Q: What does HSE06-D3(BJ)//r²SCAN+rVV10 give for the reaction Cu(tfac)* + Cl* + Htfac(g) → Cu(tfac)2* + HCl(g) (tfac = trifluoroacetylacetonate) at a top Cu atom (originally bonded to 4 Cl) on CuCl2(001) facet (periodic surface cell, 1.67 nm² in area) (remark: not checked against measurements; a lower magnetic state may exist; a state is an ion pair, not a neutral adsorbed molecule; its electronic state is in doubt)?
A: The reaction energy of the ligand's uptake is 1.09 eV.

Q: What does rev-vdW-DF2//r²SCAN+rVV10 give for the reaction Fe(CH3)2* + F* + Al(CH3)3(g) → Fe(CH3)3* + AlF(CH3)2(g) at a top Fe atom (originally bonded to 5 F) on FeF3(01-12) at its fivefold site (periodic surface cell, 1.33 nm² in area) (remark: not checked against measurements; a state may be metastable; its electronic state is in doubt)?
A: The reaction energy of the ligand's uptake is -0.90 eV.